monoclinic Mo<sub>2</sub>OF<sub>8</sub> (#12) / HSE06 hybrid DFT / calculated least direct gap 1.67 eV